Computed values

Compound  Case  Theory  Remark  Infrared intensity (per cell, field normal to the surface) [km/mol]
amorphous SiO2 surface carrying 4.1 × 10¹⁴ OH/cm²  band of the Mo-Cl stretch of Cl bonded to Mo (mixed with the Mo-O stretch of OH bonded to Mo and Si; 2 modes per cell) at the reacting site before the step O-H* + O-MoCl4* → (O)2MoCl3* + HCl (earlier: MoCl5 binds at O-H and loses Cl as HCl), computational cell 1.5 nm² in area  r²SCAN+rVV10  not checked against measurements; one small patch, and a learned potential made the glass; less sure, as it couples to atoms that were held  75